Simulation summary

Within LAK on r²SCAN geometries, an O atom (bonded to 2 In, 1 Ga and 1 Zn; 3.47 Å from the defect) at interstitial H (charge +1; as a hydroxyl; nearest metals Ga at 2.3 Å, In at 2.7 Å, In at 2.8 Å, Ga at 2.8 Å and In at 3.0 Å) in InGaZnO$_4$ in the amorphous phase (remark: such values missed their lab check; a learned potential made the glass) is found to have a ¹⁷O quadrupolar coupling constant C_Q of -1.73 MHz.